Simulation summary

Crystal & Space group & Case & Method & Result \\
\hline
Mn2Pb2SnO8 & C2, no. 5 & - & PBE+U & formation energy -1.48 eV/atom \\
wolframite-type ScTaO4 & - & [100] axis strained uniaxially by -1% & PBE & energy relative to the unstrained cell 0.640 meV/atom; uniaxial stress, positive in tension -1.540 GPa \\